Within r2SCAN+rVV10, Hg2CdS3 (Cc) is found to have a magnetic moment per atom of 0.00 μB per atom.
Within DFT (PBEsol), Zr3YN4 (Cmmm, no. 65) is found to have an electrical resistivity at 300 K of 14.3 μΩ cm.
CrV5 (Cmmm, no. 65) was studied in DFT (r2SCAN), where its imaginary part of the interband dielectric function averaged over 800–2500 nm equals 32.3, its average C_abs/V of a small sphere in water (λ = 700–1350 nm) equals 5.3 μm² per μm³ and its average C_abs/V of a small sphere in water (λ = 400–700 nm) equals 9.9 μm² per μm³.
Sc5Te3 (P6_3/mcm, no. 193) was studied in DFT (r2SCAN), where its bulk modulus K equals 74 GPa.
Within DFT (r2SCAN), Be2Mn (P6_3/mmc, no. 194) is found to have a bulk modulus K of 104 GPa.
Al6Zn3Ca2 (P-62m, no. 189) was studied in r2SCAN with the coupling to phonons, where its r2SCAN electronic specific heat coefficient γ, including any spin-orbit correction equals 10.69 mJ/(mol K²).
The (112) face of IrNiSi (Pnma, no. 62) (spin polarisation off) was studied in DFT (r2SCAN), where its workfunction equals 5.02 eV.
Pd5SrGe2 (Immm, no. 71) was studied in DFT (r2SCAN), where its bulk modulus K equals 112 GPa.
GaBe2LiSe4 (I-42m, no. 121) was studied in DD-r2SCANH with spin-orbit coupling, where its calculated band gap Eg equals 3.82 eV.
SmGaSb2 (C2221) was studied in DFT (r2SCAN) (remark: 4f levels left out), where its calculated band gap Eg equals 0.00 eV.
Within r2SCAN+rVV10, Ga4HgAs4S (R3m, no. 160) is found to have a hole effective mass in the heaviest direction of 1.15 m₀, a separation ΔE between the top valence band and the next lower band at the hole band edge of 0.00 eV, a minimum VB1–VB2 splitting over states near the VBM of 0.00 eV and an energy separation between the VBM and the opposite-spin valence band edge of 0.00 eV.
Within strained cells' levels (r2SCAN, without spin-orbit coupling), Mg4Te3S (Pmm2) is found to have a deformation potential constant for holes of 3.3 eV.
Al7Cu5Sr (Imm2, no. 44) was studied in DFT (r2SCAN), where its density ρ equals 5.02 g/cm3, its decomposition energy (negative if stable) equals 46 meV atom⁻¹, its E_coh equals 3.84 eV per atom and its density of states at the Fermi level equals 0.23 per eV per atom.
GaInAsP (R3m, no. 160) was studied in hybrid DFT (HSE06), where its calculated Eg (direct) equals 0.66 eV.
Within DFT (r2SCAN), Mo4Gd2O15 (P-1, no. 2) (remark: the magnetic order is undecided) is found to have a largest local moment of 6.88 μB, a μ_0M_s of 0.00 T and an energy gain of the FM state over the most stable alternative spin configuration of 0.0 meV per magnetic atom.
Within r2SCAN+U, double perovskite WMnBa2O6 (Fm-3m, no. 225) is found to have a calculated band gap Eg of 2.43 eV.
AlNaO2 (Pna2_1, no. 33) was studied in r2SCAN+rVV10, where its bulk modulus K equals 90 GPa.
HgLu2O4 (P-3m1, no. 164) (temperature: 300) was studied in hybrid DFT (HSE06), where its lattice thermal conductivity along the c axis at room temperature (BTE, HSE06) equals 5.67 W/mK.
Within DFT (r2SCAN), the (01-18) face of AlFe5Mn2 (R-3m, no. 166) is found to have a specific surface energy of 2.00 J/m².
Within hybrid DFT (HSE06), orthorhombic Mo3Sc2O12 is found to have a calculated band gap Eg of 5.15 eV.
GaBe2AgTe4 (I-42m, no. 121) was studied in HSE06+D3, where its heat of formation equals -0.34 eV per atom.
The (11-23) face of Cr3Ta2Si (P6_3/mmc, no. 194) (spin polarisation off) was studied in DFT (r2SCAN), where its specific surface energy equals 3.50 J/m².
Within DFT (PBEsol), Pd5MgTe (P4/mmm, no. 123) is found to have a bulk modulus K of 146 GPa.
Within phonons at Γ and the response to a field (r2SCAN+rVV10), Bi4CdSe7 (P-3m1) is found to have a static dielectric constant used in AMSET of 49.4 and an effective polar phonon frequency in energy units of 20 meV.